DFT (r2SCAN) run on tetragonal ErHS (space group P4/nmm), (211) slab, differently terminated finished: surface energy σ = 1.26 J m-2
r²SCAN+rVV10 run on hexagonal Ba₂IrPtGa₂ (space group P6̄m2), (101̄2) slab finished: surface energy σ = 0.82 J m-2
DFT (r2SCAN) run on orthorhombic Rh₃In₅Sn₂ (space group Fmmm), (010) slab, differently terminated finished: surface energy σ = 1.01 J m-2
DFT (r2SCAN) run on trigonal CaBe₂P₂ (space group P3̄m1), (011̄1) slab finished: surface energy σ = 0.53 J m-2
DFT (PBE) run on cubic Ru₂VSi (space group Fm3̄m), (111) slab finished: surface energy σ = 2.32 J m-2
DFT (r2SCAN) run on tetragonal AcPdGaSi₂ (space group I4mm), (100) slab finished: surface energy σ = 0.96 J m-2
DFT (PBE) run on tetragonal Ti₂Rh (space group I4/mmm), (112) slab finished: surface energy σ = 2.25 J m-2
r²SCAN+rVV10 run on L12 ScPt₃, (110) slab finished: surface energy σ = 2.58 J m-2
DFT (PBE) run on hexagonal NbRh₃ (space group P6₃/mmc), (101̄1) slab finished: surface energy σ = 2.56 J m-2
DFT (r2SCAN) run on tetragonal WBe₁₂ (space group I4/mmm), (110) slab finished: surface energy σ = 2.46 J m-2
r²SCAN+rVV10 run on CdSnCl6 (space group R-3), (0001) surface, another cut (remark: may be polar) finished: surface energy σ = 0.70 J m-2
DFT (r2SCAN) run on half-Heusler MgNiBi, (111) slab, non-spin-polarized finished: surface energy σ = 0.90 J m-2
DFT (r2SCAN) run on LiMgTa4O12 (space group Cmmm), (100) surface finished: surface energy σ = 1.08 J m-2
DFT (PBE) run on cubic Pa₃Si (space group Pm3̄m), (100) slab finished: surface energy σ = 1.57 J m-2
DFT (r2SCAN) run on LaRuGe3 (space group I4mm), (112) surface finished: surface energy σ = 1.21 J m-2
DFT (PBE) run on tetragonal CsThRu₄As₄ (space group P4/mmm), (001) slab, differently terminated finished: surface energy σ = 0.40 J m-2
r²SCAN+rVV10 run on orthorhombic AlTaO₄ (aluminum tantalate) (space group Cmmm), (100) slab finished: surface energy σ = 0.82 J m-2
DFT (r2SCAN) run on trigonal ScTi₁₀As₁₂ (space group P3m1), (0001) slab finished: surface energy σ = 0.69 J m-2
DFT (PBE) run on trigonal CsAu₅Sn₄ (space group P3̄m1), (0001) slab (remark: perhaps lowered by a distortion) finished: surface energy σ = 0.27 J m-2
DFT (r2SCAN) run on tetragonal Zr₂Si₂AsTe (space group I4/mmm), (001) slab finished: surface energy σ = 0.07 J m-2
DFT (r2SCAN) run on cubic Ir₂ZnAl (space group Fm3̄m), (331) slab finished: surface energy σ = 2.57 J m-2
DFT (r2SCAN) run on trigonal BaTh₂As₃ (space group P3̄m1), (011̄2) slab finished: surface energy σ = 0.67 J m-2
DFT (r2SCAN) run on tetragonal La₂ON (space group P4/mmm), (111) slab finished: surface energy σ = 1.09 J m-2
r²SCAN+rVV10 run on D022 Pd₃In, (112) slab finished: surface energy σ = 1.60 J m-2